Simulation summary

[r²SCAN+rVV10] metacinnabar (HgS): density ρ = 7.54 g/cc, E_hull (compound itself excluded from the hull) = 42 meV/atom, cohesive energy per atom = 2.11 eV per atom; vs lab value: density = 7.7 g/cm³ (black, cubic, 298 K), cohesive energy = 95 kcal/mol (four-coordinate structure)
[RPBE] orthorhombic SrIrPb2 intermetallic [Cmcm, No. 63], (0 1 0) face, slab: large: E_ads of CH3 (RPBE) = 0.85 eV
[r²SCAN+rVV10] Cu4Te2SeCl [I-42m]: shear modulus = 15 GPa, Young's modulus (Y) = 42 GPa
[r²SCAN+rVV10] tetragonal Ru2SnP2 (ruthenium tin phosphide) [I4/mmm, No. 139]: formation enthalpy = -0.36 eV per atom
[r2SCAN] triclinic CaNi35Zn44 intermetallic [P-1, No. 2]: magnetic moment per atom = 0.00 μB/atom
[r²SCAN+rVV10] monoclinic CsSc10Te12 (cesium scandium telluride) [P2/m, No. 10]: formation enthalpy = -1.40 eV per atom
[r2SCAN] trigonal Pt3AuPb4 intermetallic [P-3m1, No. 164]: density ρ = 14.39 g/cc, E_hull (compound itself excluded from the hull) = 9 meV/atom, cohesive energy per atom = 4.21 eV per atom, Fermi-level density of states = 0.45 per eV per atom
[PBEsol] L21 LaCu2In: shear modulus = 28 GPa, Young's modulus (Y) = 76 GPa
[PBEsol] orthorhombic Mg26O25 (magnesium oxide) [Pmmm, No. 47]: density ρ = 3.01 g/cc, E_hull (compound itself excluded from the hull) = 113 meV/atom, Fermi-level density of states = 0.06 per eV per atom
[r2SCAN] rhombohedral Ba3Lu4O9 (barium lutetium oxide) [R3, No. 146], (10-17) face: γ_surf = 1.11 J/m²
[r2SCAN] monoclinic IrSi (iridium silicide) [P2_1/c, No. 14]: density ρ = 12.96 g/cc, E_hull (compound itself excluded from the hull) = 93 meV/atom, cohesive energy per atom = 6.52 eV per atom, Fermi-level density of states = 0.09 per eV per atom; vs lab value: IrSi (Pnma): density = 13.065 g/cm³ (X-ray)
[HSEsol] hexagonal AgIn8Al7O24 (silver indium aluminum oxide) [P-6m2, No. 187]: calculated band gap with SOC = 2.11 eV, density ρ = 6.13 g/cc, E_hull (compound itself excluded from the hull) = 72 meV/atom
[r2SCAN] Li3LaN2 [Ia-3]: formation enthalpy = -0.81 eV per atom
[a learned potential, on slabs that it relaxed and DFT didn't] tetragonal Mg4IrGeB2 [I4/mcm, No. 140], face: (0 0 1): mean surface energy γ of the equilibrium morphology (slabs relaxed by ML force field, not by DFT) = 1.18 J/m², Wulff area fraction of the main facet family from slabs relaxed with a machine-learning potential but not with DFT = 49 %, flatness of the Wulff polyhedron based on surface slabs relaxed only with a machine-learned force field = 1.48, Wulff shape elongation (MLIP-relaxed slabs, no DFT relaxation) = 1, Wulff particle sphericity Ψ (surface slabs relaxed by a machine-learning force field, not DFT) = 0.93, proportion of the equilibrium habit covered by {001} faces, based on MLP-relaxed slabs without DFT re-relaxation = 17 %
[r2SCAN] CsCl-type FeRh(1 1 0): WF = 4.78 eV
[HSE06] tetragonal ZnGa2SiAs4 [I-42m, No. 121]: magnetic moment per atom = 0.00 μB/atom
[r²SCAN+rVV10] trigonal CuAlS2 (copper aluminum sulfide) [P3m1, No. 156], (01-11) face: γ_surf = 0.55 J/m²
[HSE06] monoclinic ordered Ba0.5Sr0.5Hf0.25Zr0.75O3 [Pm, No. 6]: calculated band gap E_g = 5.09 eV
[r²SCAN+U] orthorhombic CoOF [Pmn2_1, No. 31]: calculated lowest direct bandgap = 1.73 eV
[r²SCAN+rVV10] monoclinic CaHf8Sn7S24 (calcium hafnium tin sulfide) [Pm, No. 6]: magnetic moment per atom = 0.00 μB/atom
[r2SCAN] orthorhombic Ba2TiO4 (barium titanium oxide) [Fmm2, No. 42]: shear modulus = 47 GPa, Young's modulus (Y) = 122 GPa
[r2SCAN] antiperovskite Ti3TlC: density ρ = 7.83 g/cc, E_hull (compound itself excluded from the hull) = 15 meV/atom, cohesive energy per atom = 5.28 eV per atom, Fermi-level density of states = 0.58 per eV per atom
[r2SCAN] tetragonal LiMg2AlTe4 (lithium magnesium aluminum telluride) [I-4, No. 82]: calculated band gap E_g = 2.76 eV
[r2SCAN] orthorhombic Zr3Si2As4 [Pnma, No. 62]: formation enthalpy = -0.88 eV per atom
[r2SCAN] trigonal La8Rh7 intermetallic [P-3m1, No. 164]: density ρ = 7.67 g/cc, E_hull (compound itself excluded from the hull) = 3 meV/atom, cohesive energy per atom = 5.41 eV per atom, Fermi-level density of states = 0.42 per eV per atom
[band alignment in G0W0 (on r²SCAN's bands)] Cs7CaTe5F23 [P-1], (010) surface (remark: from the mean of two faces 1.4 eV apart; the crystal distorts in a learned potential): IP (G0W0, most stable surface) = 5.95 eV, electron affinity χ at the G_0W_0 level = 1.11 eV
[r2SCAN] rhombohedral Ni2InSnO6 (nickel indium tin oxide) [R3, No. 146]: density ρ = 6.85 g/cc, E_hull (compound itself excluded from the hull) = 53 meV/atom, cohesive energy per atom = 4.68 eV per atom
[r²SCAN+rVV10] trigonal CsLi3Ba4As3 (cesium lithium barium arsenide) [P3m1, No. 156]: density ρ = 3.86 g/cc, E_hull (compound itself excluded from the hull) = 23 meV/atom, cohesive energy per atom = 3.11 eV per atom, Fermi-level density of states = 0.20 per eV per atom
[r2SCAN] orthorhombic Li2HgSiO4 [Pmn2_1, No. 31]: calculated lowest direct bandgap = 2.54 eV
[r2SCAN] rhombohedral Ti7MoN8 (titanium molybdenum nitride) [R-3m, No. 166]: magnetic moment per atom = 0.00 μB/atom
[r2SCAN] Ba(O2)2 [I41/amd] (remark: the magnetic order is undecided): maximum atomic magnetic moment μ_max = 0.33 μ_B, magnetization = 0.12 T, energy of the lowest non-ferromagnetic order relative to the ferromagnetic state = 0.0 meV per magnetic atom
[r²SCAN+rVV10] rhombohedral Zr6Al6C9Sb2 [R-3m, No. 166]: volume = 14.2 Å³/atom